tetragonal Pt₄BaSi₄(100) [I4/m, no. 87], film thickness 4.2 Å | DFT-r2SCAN | E_vac − EF: 4.53 eV
tetragonal Ni₂PtFe₃(110) [P4/mmm, no. 123], film thickness 3.6 Å | DFT-HSE06 | E_vac − EF: 4.44 eV